Simulation summary

1. Al2TeSe2 in I41md, (310) surface: DFT (r2SCAN) surface formation energy 0.52 J m⁻²
2. TbCu(SO₄)(OH)₃ in #62: r2SCAN+U ρ_calc 4.46 g/cc, energy relative to the most stable decomposition products -2 meV per atom